First-principles data

Crystal & Space group & System & Method & Result \\
\hline
AgPd2Te3Se3 & R3 & wavelength: 633, thickness: 10 & r2SCAN & yellowness b* 1; chroma C* 2; share of sunlight that a flat surface absorbs 24 %; transmittance of daylight through a film 10 nm thick 17 %; width of the hyperbolic range of photon energy 0.00 eV; contrast of the reflectance between polarisations at 633 nm 3 points \\
MgPtSn & F-43m & wavelength: 633, thickness: 10 & PBEsol & yellowness b* 52; chroma C* 52; share of sunlight that a flat surface absorbs 26 %; transmittance of daylight through a film 10 nm thick 64 %; width of the hyperbolic range of photon energy 0.00 eV; contrast of the reflectance between polarisations at 633 nm 0 points \\
ZnY$_{3}$C & #63 & wavelength: 532, thickness: 10 & PBEsol & yellowness b* 6; chroma C* 6; share of sunlight that a flat surface absorbs 48 %; transmittance of daylight through a film 10 nm thick 39 %; width of the hyperbolic range of photon energy 0.00 eV; contrast of the reflectance between polarisations at 532 nm 3 points \\
AlCaLi & #62 & wavelength: 350, thickness: 10 & PBEsol & yellowness b* 4; chroma C* 4; share of sunlight that a flat surface absorbs 39 %; transmittance of daylight through a film 10 nm thick 21 %; width of the hyperbolic range of photon energy 0.00 eV; contrast of the reflectance between polarisations at 350 nm 13 points \\
Y2RuGe2 & C2/m & wavelength: 633, thickness: 10 & r2SCAN & yellowness b* 0.00; chroma C* 3; share of sunlight that a flat surface absorbs 52 %; transmittance of daylight through a film 10 nm thick 30 %; width of the hyperbolic range of photon energy 0.00 eV; contrast of the reflectance between polarisations at 633 nm 6 points \\
Zr$_{2}$HfN$_{3}$ & #139 & wavelength: 633, thickness: 10 & r2SCAN & yellowness b* 7; chroma C* 7; share of sunlight that a flat surface absorbs 15 %; share of daylight that a film 10 nm thick passes 54 %; width of the hyperbolic range of photon energy 0.14 eV \\
AlPd$_{2}$Mg & #225 & wavelength: 850, thickness: 10 & r2SCAN & yellowness b* 30; chroma C* 31; share of sunlight that a flat surface absorbs 23 %; transmittance of daylight through a film 10 nm thick 60 %; width of the hyperbolic range of photon energy 0.00 eV; contrast of the reflectance between polarisations at 850 nm 0 points \\
SrPd2Al2 & I4/mmm & wavelength: 633, thickness: 10 & PBEsol & yellowness b* 21; chroma C* 22; share of sunlight that a flat surface absorbs 25 %; transmittance of daylight through a film 10 nm thick 46 %; width of the hyperbolic range of photon energy 0.00 eV; contrast of the reflectance between polarisations at 633 nm 5 points \\